Simulation summary

Task: estimate the DFT-r2SCAN result for cubic NbTiH6 in Pm-3.
Answer: magnetic moment per atom 0.00 μB/atom

Task: estimate the DFT-r2SCAN result for Na2Ta2W7H11 in I-4m2.
Answer: magnetic moment per atom 0.00 μB/atom

Q: What does r2SCAN+rVV10 give for orthorhombic ScHgRbF6 in Pmmm?
A: The magnetic moment per atom is 0.00 μB/atom.

Task: estimate the DFT-r2SCAN result for Y4AsP2 in I-42d.
Answer: magnetic moment per atom 0.00 μB/atom

Task: estimate the DFT-r2SCAN result for rhombohedral Zr3Y4O12 in R3.
Answer: magnetic moment per atom 0.00 μB/atom

Task: estimate the DFT-r2SCAN result for orthorhombic Cu4Y3Ge4 in Immm.
Answer: magnetic moment per atom 0.00 μB/atom

Task: estimate the r2SCAN+rVV10 result for LuAl3SbSe5 in P-31m.
Answer: magnetic moment per atom 0.00 μB/atom

Task: estimate the DFT-PBEsol result for Ni2BeSi in P21.
Answer: magnetic moment per atom 0.00 μB/atom

Task: estimate the r2SCAN+rVV10 result for Ag2IrCl6 in R-3.
Answer: magnetic moment per atom 0.11 μB/atom

Task: estimate the DFT-PBE result for trigonal Eu8O9Br2 in P-3m1.
Answer: magnetic moment per atom 0.00 μB/atom

Q: What does r2SCAN+rVV10 give for Co2HfSi in Pnma (remark: the magnetic order is undecided)?
A: The magnetic moment per atom is 0.00 μB/atom.

Task: estimate the r2SCAN+rVV10 result for orthorhombic CrSCl (chromium sulfide chloride) in Pbcm.
Answer: magnetic moment per atom 0.00 μB/atom

Task: estimate the DFT-r2SCAN result for WMo2Co3P3 in Amm2.
Answer: magnetic moment per atom 0.06 μB/atom

Q: What does DFT-r2SCAN give for tetragonal Cd4Ag2PtRh in P4/mmm?
A: The magnetic moment per atom is 0.00 μB/atom.

Q: What does r2SCAN+rVV10 give for monoclinic B7Se3 in C2/m?
A: The magnetic moment per atom is 0.00 μB/atom.

Q: What does DFT-r2SCAN give for rhombohedral IrGaFe2O6 in R3?
A: The magnetic moment per atom is 0.00 μB/atom.

Task: estimate the DFT-r2SCAN result for C15b Ni5Zr.
Answer: magnetic moment per atom 0.26 μB/atom

Q: What does r2SCAN+rVV10 give for monoclinic ZnMg2S3 in C2/m?
A: The magnetic moment per atom is 0.00 μB/atom.

Task: estimate the DFT-PBE result for orthorhombic Be2OsB2 in Imm2.
Answer: magnetic moment per atom 0.00 μB/atom

Task: estimate the r2SCAN+rVV10 result for rhombohedral Y3CBr3 in R-3 (remark: the magnetic order is undecided).
Answer: magnetic moment per atom 0.08 μB/atom

Task: estimate the r2SCAN+rVV10 result for orthorhombic PdGeS in Pca21.
Answer: magnetic moment per atom 0.00 μB/atom

Task: estimate the DFT-PBE result for luzonite Cu3AsS4.
Answer: magnetic moment per atom 0.00 μB/atom

Task: estimate the DFT-r2SCAN result for rhombohedral Pb2Pd3Te2 in R-3m.
Answer: magnetic moment per atom 0.00 μB/atom

Task: estimate the DFT-r2SCAN result for monoclinic La2C2Te in C2/m.
Answer: magnetic moment per atom 0.00 μB/atom